[EAM (force field)] monoclinic AgCuAl2 (P2/m), +2.4% (001) biaxial strain, out-of-plane dimension fixed (remark: doubtful: it relaxed to a cell whose proportions differ from the given one's by over 8%): energy relative to the unstrained cell = 14.54 meV/atom, mean in-plane stress, positive in tension = 5.769 GPa
[PET-OMAD-S (machine-learned potential)] trigonal SnSi3 (P3m1), -1.6% uniaxial deformation along [11-20]: energy relative to the unstrained cell = 1.921 meV/atom, uniaxial stress, positive in tension = -1.660 GPa